Calculated properties

According to DFT-LDA, Ti2Ir2CoCuAl2 in P-4m2 (spins parallel) has a calculated E$_{gap}$ of 0.00 eV. According to GGA-PBEsol, NiRu7 in P-6m2 (-1.5% biaxial strain in the (10-10) plane, other dimensions held) has a calculated E$_{gap}$ of 0.00 eV. At the DD-PBE0 level, Be$_2$SrNa$_2$F$_8$ in R-3m (shear strain of +2.4% between the [11-20] and [1-100] directions) shows a calculated E$_{gap}$ of 13.05 eV. At the GGA-PBEsol level, Sn$_2$Ir$_2$Mg in P4/nmm shows a calculated E$_{gap}$ of 0.00 eV. According to r²SCAN, In$_2$Sc$_6$CN in P4/mmm (shear strain of +1.5% between the [110] and [001] directions) has a calculated E$_{gap}$ of 0.00 eV. According to HSE06+D3, Y2H2BrI3 in P-3m1 (P-3m1 order with 20% unlike pairs) has a calculated E$_{gap}$ of 3.81 eV. At the HSE level, Ni$_3$VSe$_4$ in P-42m (biaxial ε$_∥$ = +1%, (001) plane) shows a calculated E$_{gap}$ of 0.00 eV. According to r²SCAN, Ag$_2$CoSc$_3$ in Cmmm has a calculated E$_{gap}$ of 0.00 eV.